According to r²SCAN, rhombohedral TlVMo3S8 (R-3m) has a cell volume per atom of 22.6 Å3/atom.

According to r2SCAN+U+rVV10, hexagonal K3Mn2Br7 (P6_3) has a cell volume per atom of 32.2 Å3/atom.